DFT results

According to r²SCAN, N occupying the oxygen site in amorphous 4:2:3 In-Ga-Zn oxide (-1 charge state, nitride N coordinated by one Zn (1.92 Å) and three In (2.09, 2.15, 2.18 Å)) (remark: a learned potential made the glass) has a highest harmonic wavenumber of the defect's atoms, with the host held of 618 cm-1 and a Bader charge of that N of -1.49 e. At the r²SCAN level, nitrogen substituting for oxygen in amorphous indium gallium oxide with In:Ga = 3:1 (charge -1, as a nitride ion, with N bonded to Ga at 1.85 Å, Ga at 1.91 Å, In at 2.16 Å, In at 2.25 Å) (remark: a learned potential made the glass) shows a highest harmonic wavenumber of the defect's atoms, with the host held of 727 cm-1 and a Bader charge of that N of -1.56 e. At the r²SCAN level, F occupying the oxygen site in amorphous 2:1:1 In-Ga-Zn oxide (charge +1, as a fluoride ion, with F bonded to Ga at 1.98 Å, Ga at 2.02 Å, In at 2.25 Å, Zn at 2.31 Å) (remark: a learned potential made the glass) shows a highest harmonic wavenumber of the defect's atoms, with the host held of 413 cm-1 and a Bader charge of that F of -0.80 e. According to r²SCAN, one added water molecule (whole or as two hydroxyls) in amorphous In-Ga-Zn oxide (In:Ga:Zn = 3:1:2) (charge 0, as two hydroxyls, with O bonded to Zn at 1.97 Å, Zn at 2.04 Å, In at 2.34 Å, and O bonded to Zn at 1.95 Å, Zn at 2.16 Å, In at 2.28 Å) (remark: a learned potential made the glass) has a highest harmonic wavenumber of the defect's atoms, with the host held of 3268 cm-1 and a mean Bader charge of that O of -1.28 e. At the r²SCAN level, Cl occupying the oxygen site in underdense a-InGaZnO$_{4}$ (ρ = 5.24 g cm⁻³) (charge +1, as a chloride ion, with Cl bonded to Ga at 2.23 Å, Zn at 2.50 Å) (remark: a learned potential made the glass) shows a highest harmonic wavenumber of the defect's atoms, with the host held of 282 cm-1 and a Bader charge of that Cl of -0.63 e. At the r²SCAN level, F on O's site in amorphous In-Ga-Zn oxide (In:Ga:Zn = 2:1:3) (charge +1, as a fluoride ion, with F bonded to In at 2.15 Å, In at 2.19 Å, In at 2.43 Å) (remark: a learned potential made the glass) shows a highest harmonic wavenumber of the defect's atoms, with the host held of 453 cm-1 and a Bader charge of that F of -0.81 e. At the r²SCAN level, Cl occupying the oxygen site in amorphous 4:1:1 In-Ga-Zn oxide (charge -1, as a chloride ion, with two electrons trapped near it, with Cl bonded to In at 2.67 Å, In at 2.70 Å, In at 2.92 Å, In at 2.95 Å) (remark: a learned potential made the glass; the ion has left its site, so it's more like an interstitial near a neutral vacancy) shows a highest harmonic wavenumber of the defect's atoms, with the host held of 208 cm-1 and a Bader charge of that Cl of -0.68 e. According to r²SCAN, nitrogen substituting for oxygen in amorphous gallium zinc oxide with Ga:Zn = 1:1 (charge -1, as a nitride ion, with N bonded to Ga at 1.85 Å, Ga at 1.89 Å, Zn at 1.93 Å, Zn at 2.22 Å) (remark: a learned potential made the glass) has a highest harmonic wavenumber of the defect's atoms, with the host held of 735 cm-1 and a Bader charge of that N of -1.59 e. According to r²SCAN, interstitial F in amorphous In-Ga-Zn-O with an In:Ga:Zn atomic ratio of 2:3:1 (fluoride-type F with bonds of 2.14 Å to Zn and of 2.20 and 2.29 Å to In, defect in the -1 state) (remark: a learned potential made the glass) has a highest harmonic wavenumber of the defect's atoms, with the host held of 365 cm-1 and a Bader charge of that F of -0.80 e. According to r²SCAN, nitrogen substituting for oxygen in amorphous indium zinc oxide with In:Zn = 1:3 (charge -1, as a nitride ion, with N bonded to Zn at 1.92 Å, Zn at 1.94 Å, Zn at 1.94 Å, In at 2.13 Å) (remark: a learned potential made the glass) has a highest harmonic wavenumber of the defect's atoms, with the host held of 601 cm-1 and a Bader charge of that N of -1.50 e. According to r²SCAN, interstitial F in amorphous In-Ga-Zn oxide (In:Ga:Zn = 1:3:6) (charge -1, as a fluoride ion, with F bonded to Zn at 2.07 Å, Ga at 2.17 Å, In at 2.26 Å, Zn at 2.27 Å) (remark: a learned potential made the glass) has a highest harmonic wavenumber of the defect's atoms, with the host held of 358 cm-1 and a Bader charge of that F of -0.81 e. At the r²SCAN level, N occupying the oxygen site in amorphous 1:1:4 In-Ga-Zn oxide (charge -1, as a nitride ion, with N bonded to Zn at 1.83 Å, Zn at 1.91 Å, Zn at 1.92 Å, In at 2.11 Å) (remark: a learned potential made the glass; in a larger cell the conduction band may take its electrons) shows a highest harmonic wavenumber of the defect's atoms, with the host held of 690 cm-1 and a Bader charge of that N of -1.50 e. According to r²SCAN, chlorine substituting for oxygen in amorphous gallium zinc oxide with Ga:Zn = 1:5 (charge -1, as a chloride ion, with two electrons trapped near it, with Cl bonded to Zn at 2.35 Å, Zn at 2.47 Å) (remark: a learned potential made the glass; the ion has left its site, so it's more like an interstitial near a neutral vacancy) has a highest harmonic wavenumber of the defect's atoms, with the host held of 260 cm-1 and a Bader charge of that Cl of -0.69 e. At the r²SCAN level, N occupying the oxygen site in amorphous 2:1:2 In-Ga-Zn oxide (charge -1, as a nitride ion, with N bonded to Ga at 1.89 Å, Zn at 1.92 Å, Zn at 1.92 Å, In at 2.13 Å) (remark: a learned potential made the glass) shows a highest harmonic wavenumber of the defect's atoms, with the host held of 690 cm-1 and a Bader charge of that N of -1.58 e. At the r²SCAN level, one H2O molecule incorporated in a-In$_{2}$O$_{3}$ (intact or as two OH groups) (charge 0, as two hydroxyls, with O bonded to In at 2.20 Å, In at 2.23 Å, and O bonded to In at 2.20 Å, In at 2.35 Å, In at 2.42 Å) (remark: a learned potential made the glass) shows a highest harmonic wavenumber of the defect's atoms, with the host held of 3706 cm-1 and a mean Bader charge of that O of -1.27 e. According to r²SCAN, nitrogen substituting for oxygen in amorphous indium zinc oxide with In:Zn = 1:1 (charge -1, as a nitride ion, with N bonded to Zn at 1.91 Å, Zn at 1.91 Å, Zn at 2.01 Å, In at 2.05 Å) (remark: a learned potential made the glass; in a larger cell the conduction band may take its electrons) has a highest harmonic wavenumber of the defect's atoms, with the host held of 671 cm-1 and a Bader charge of that N of -1.48 e. According to r²SCAN, nitrogen substituting for oxygen in amorphous indium gallium oxide with In:Ga = 2:1 (-1 charge state, nitride N coordinated by one Ga (1.90 Å) and three In (2.19, 2.20, 2.22 Å)) (remark: a learned potential made the glass) has a highest harmonic wavenumber of the defect's atoms, with the host held of 682 cm-1 and a Bader charge of that N of -1.59 e. According to r²SCAN, N_O in a-Ga$_{2}$O$_{3}$ (charge -1, as a nitride ion, with N bonded to Ga at 1.85 Å, Ga at 1.89 Å, Ga at 1.95 Å, Ga at 1.96 Å) (remark: a learned potential made the glass) has a highest harmonic wavenumber of the defect's atoms, with the host held of 776 cm-1 and a Bader charge of that N of -1.63 e. At the r²SCAN level, interstitial F in amorphous In-Ga-Zn-O with an In:Ga:Zn atomic ratio of 5:1:6 (-1 charge state, F as fluoride coordinated to two Zn atoms at 2.06 and 2.10 Å) (remark: a learned potential made the glass) shows a highest harmonic wavenumber of the defect's atoms, with the host held of 326 cm-1 and a Bader charge of that F of -0.81 e. According to r²SCAN, oxygen interstitial defect in a-In-Zn-O, In/Zn = 2/1 (charge -2, as an oxide ion, with O bonded to In at 2.06 Å, In at 2.13 Å, In at 2.20 Å) (remark: a learned potential made the glass) has a highest harmonic wavenumber of the defect's atoms, with the host held of 572 cm-1 and a Bader charge of that O of -1.26 e. At the r²SCAN level, chlorine interstitial defect in a-In-Ga-O, In/Ga = 1/2 (charge -1, as a chloride ion, with Cl bonded to In at 2.53 Å, In at 2.53 Å, In at 2.71 Å) (remark: a learned potential made the glass) shows a highest harmonic wavenumber of the defect's atoms, with the host held of 286 cm-1 and a Bader charge of that Cl of -0.64 e. According to r²SCAN, N occupying the oxygen site in amorphous 1:3:2 In-Ga-Zn oxide (charge -1, as a nitride ion, with N bonded to Ga at 1.83 Å, Ga at 1.83 Å, Ga at 1.84 Å) (remark: a learned potential made the glass) has a highest harmonic wavenumber of the defect's atoms, with the host held of 793 cm-1 and a Bader charge of that N of -1.64 e. At the r²SCAN level, fluorine interstitial defect in a-In-Zn-O, In/Zn = 1/2 (charge state -1, fluoride ion, F–Zn bond lengths 1.98, 2.10 and 2.24 Å) (remark: a learned potential made the glass) shows a highest harmonic wavenumber of the defect's atoms, with the host held of 380 cm-1 and a Bader charge of that F of -0.81 e.